formula; symmetry; case; functional; theoretical energy gap [eV]
rhombohedral CdSc₂SnO₆; R3; using the MgSc₂SnO₆ cell parameters; hybrid DFT (HSE06); 4.64